DFT results

## Rh-Ni-Au-Zn compound Rh4NiAuZn6 (space group I4/mmm)
DFT-LDA results
D(E) averaged from about 0.4 eV below to about 0.4 eV above E_F: 0.464 states/eV per atom

## cerium iridium palladium silicide Ce2Ir3PdSi4 (space group P-4m2)
DFT (PBEsol) results
cell parameter a: 4.137 Å
lattice constant c: 9.839 Å
mass per unit volume: 10.61 g/cm3
average nearest-neighbor distance: 2.548 Å
shortest bond length from Si to its first coordination sphere: 2.372 Å
distance from Si to its farthest first-shell neighbor: 2.448 Å

## S5 Te1 W2 Zr1 (space group P3m1)
r2SCAN+D3(BJ) results
stiffness matrix element C33: 48.71 GPa
stiffness matrix element C44: 12.15 GPa
Hill-averaged Poisson ratio: 0.257

## Cl1 Lu1 Se1 (space group Pmmn)
PET-OMat-S+D3(BJ) (machine-learned potential) results
polycrystalline shear modulus in the Voigt-Reuss-Hill approximation: 16.96 GPa
E_VRH: 42.91 GPa
Hill-averaged Poisson ratio: 0.265

## SnGe2STe2 (space group P-3m1)
r2SCAN meta-GGA results
cell parameter a: 4.177 Å
lattice constant c: 10.26 Å
mass per unit volume: 5.906 g/cm3
average nearest-neighbor distance: 2.905 Å
shortest bond length from Sn to its first coordination sphere: 3.135 Å
distance from Sn to its farthest first-shell neighbor: 3.135 Å

## As1 Na1 O4 Zn1 (space group I-4)
DFT (PBEsol) results
polycrystalline shear modulus in the Voigt-Reuss-Hill approximation: 15.78 GPa
E_VRH: 40.89 GPa
stiffness matrix element C11: 69.86 GPa
stiffness matrix element C12: 31.01 GPa
stiffness matrix element C13: 30.57 GPa

## Mn-Pt compound MnPt7 (space group I4/mmm)
r2SCAN meta-GGA results
mass per unit volume: 19.43 g/cm3
average nearest-neighbor distance: 2.755 Å
cell parameter a: 3.910 Å
lattice constant c: 15.88 Å
mean bond length between the Mn site and its 12 nearest neighbours: 2.755 Å

## Ti-Nb-Ni-Pt compound TiNb5NiPt (space group Pmm2), -0.75% biaxial strain in the (100) plane
MACE-MPA-0 (machine-learned potential) results
cell volume per atom: 16.6 Å3/atom